SevenNet-l3i5 (machine-learned potential) predicts that a neutral O interstitial (O_i) in Cu5Pd3 (Cmmm) (32-atom cell, Pd-rich) has a formation energy E_f of -0.4 eV.
GGA-PBEsol gives neutral antisite Sn on the Ti sublattice (Sn_Ti) in SnTiV2 (P42/mmc) (32-atom cell, from the pure elements) a formation energy E_f of 1.1 eV.
GGA-PBEsol predicts that a neutral Ga-on-Al antisite (site 3 of 3) in InGa3Al4As8 (C2) (32-atom cell, from the pure elements) has a formation energy E_f of 0.2 eV.
rev-vdW-DF2 predicts that neutral interstitial Sr (Sr_i) in Ga4IrRu2Sr (R-3m) (32-atom cell, from the pure elements) (remark: doubtful: it includes the strain energy of another functional's geometry) has a formation energy E_f of 3.8 eV.
GGA-PBEsol gives a neutral Li interstitial in Sr2BeP2 (Cmc21) (30-atom cell, from the pure elements) a formation energy E_f of 0.0 eV.
GGA-PBEsol gives a neutral Mo vacancy (V_Mo) in MoN4W3 (Pmn21) (32-atom cell, from the pure elements) a formation energy E_f of -1.7 eV.
LDA predicts that neutral antisite Ti on the Mg sublattice (Ti_Mg) (site 2 of 2) in H16Mg7Ti (Fm-3m) (24-atom cell, from the pure elements) (remark: doubtful: it includes the strain energy of another functional's geometry) has a formation energy E_f of -3.5 eV.
MACE-MPA-0 (machine-learned potential) predicts that a neutral As vacancy (V_As) (5-fold site) in molybdenum diarsenide (Cmc21) (36-atom cell, As-rich) has a formation energy E_f of 2.0 eV.
GAM gives a neutral In vacancy in Ca3InO (Pm-3m) (35-atom cell, from the pure elements) (remark: doubtful: it includes the strain energy of another functional's geometry) a formation energy E_f of 1.8 eV.
MACE-MPA-0 (machine-learned potential) predicts that neutral antisite Zn on the La sublattice (Zn_La) (3-fold site) in AgIrLa2Zn (P-1) (30-atom cell, from the pure elements) has a formation energy E_f of 1.4 eV.
r²SCAN gives a neutral Ir-on-As antisite in SrIr6SiAs3 (P-6m2) (33-atom cell, from the pure elements) a formation energy E_f of 2.2 eV.
vdW-DF-cx predicts that a neutral Te vacancy (V_Te) (3-fold site) in BiO4Te (Cc) (24-atom cell, from the pure elements) (remark: doubtful: it includes the strain energy of another functional's geometry) has a formation energy E_f of 6.3 eV.
mBEEF gives neutral antisite Ir on the Cu sublattice (Ir_Cu) in Cu3IrMg2 (R-3m) (24-atom cell, from the pure elements) (remark: doubtful: it includes the strain energy of another functional's geometry) a formation energy E_f of 0.2 eV.
PET-OMat-S (machine-learned potential) gives a neutral Si vacancy (V_Si) (next to 2 Ge, 4 Mo, 4 Ru and 4 Si) in Ge2Mo2Ru3Si3 (P2/m) (30-atom cell, from the pure elements) a formation energy E_f of 1.9 eV.
HSE06 gives a neutral Co vacancy (V_Co) in Al2CoTa (P4/mmm) (32-atom cell, from the pure elements) (remark: doubtful: it includes the strain energy of another functional's geometry) a formation energy E_f of 0.6 eV.
GGA-PBEsol gives a neutral Li interstitial (Li_i) in AgCNO (R3m) (32-atom cell, from the pure elements) (remark: doubtful: the cell's symmetry or starting geometry may have kept it from a lower structure) a formation energy E_f of -0.8 eV.
SevenNet-l3i5 (machine-learned potential) gives a neutral Zr-on-Sc antisite in ScHfZr6 (Amm2) (32-atom cell, from the pure elements) a formation energy E_f of 0.1 eV.
optB88-vdW gives neutral antisite In on the Sc sublattice (In_Sc) (site 4 of 4) in AlIn2N7Sc4 (Imm2) (28-atom cell, from the pure elements) (remark: doubtful: it includes the strain energy of another functional's geometry) a formation energy E_f of 5.2 eV.
HSE06+D3(BJ) predicts that a neutral Hf vacancy (V_Hf) (site 2 of 3) in Hf3S4Se4Zr (P2/m) (24-atom cell, from the pure elements) (remark: doubtful: it includes the strain energy of another functional's geometry) has a formation energy E_f of 7.5 eV.
r²SCAN+SOC predicts that a neutral Sc vacancy in Sc3Cu4Sn2 (P31m) (27-atom cell, from the pure elements) (remark: doubtful: it includes the strain energy of another functional's geometry) has a formation energy E_f of 2.6 eV.
r²SCAN predicts that a neutral Na vacancy (V_Na) in a sheet of AlNaP2Se6 (40-atom cell, from the pure elements) has a formation energy E_f of 3.5 eV.
GGA-PBEsol predicts that a neutral Ac vacancy in K2AcLaS4 (P2/m) (32-atom cell, from the pure elements) has a formation energy E_f of 10.2 eV.
r²SCAN predicts that a neutral Cd vacancy (V_Cd) (site 4 of 4) in Cd4SSe4Zn (R3m) (30-atom cell, from the pure elements) has a formation energy E_f of 4.3 eV.
HSE06 gives a neutral Zn vacancy (V_Zn) (site 2 of 6) in S4SeTeZn6 (Cm) (36-atom cell, from the pure elements) a formation energy E_f of 2.6 eV.
SevenNet-l3i5 (machine-learned potential) predicts that a neutral Ge vacancy (V_Ge) (site 3 of 4) in Ge6Hf5Ti5 (Amm2) (32-atom cell, from the pure elements) has a formation energy E_f of 3.0 eV.
LDA gives a neutral Rh vacancy (V_Rh) (site 1 of 2) in BaRh2Si9 (P-1) (48-atom cell, from the pure elements) (remark: doubtful: it includes the strain energy of another functional's geometry) a formation energy E_f of 4.3 eV.
SevenNet-l3i5 (machine-learned potential) predicts that a neutral N vacancy (site 3 of 3) in HfZr3N2 (Cmmm) (24-atom cell, from the pure elements) has a formation energy E_f of 3.5 eV.
r²SCAN gives a neutral Al vacancy in MnAlB (C2/m) (36-atom cell, from the pure elements) a formation energy E_f of 2.4 eV.
r²SCAN predicts that a neutral S vacancy (next to 3 Mo) in ZrMoS2Te2 (P3m1) (24-atom cell, from the pure elements) (remark: doubtful: it includes the strain energy of another functional's geometry) has a formation energy E_f of 3.3 eV.
SCAN gives a neutral S vacancy (next to 1 Hf and 2 Ti) in HfTiS2Se2 (Pm) (24-atom cell, from the pure elements) (remark: doubtful: it includes the strain energy of another functional's geometry) a formation energy E_f of 2.6 eV.
r²SCAN+rVV10 predicts that neutral antisite Se on the Ga sublattice (Se_Ga) in gallium(III) selenide (I41md) (40-atom cell, Ga-rich) has a formation energy E_f of 4.5 eV.
r²SCAN+SOC predicts that neutral antisite vanadium on the Ti sublattice (site 4 of 4) in Si8TaTi4V3 (Pmm2) (32-atom cell, from the pure elements) (remark: doubtful: it includes the strain energy of another functional's geometry) has a formation energy E_f of 0.4 eV.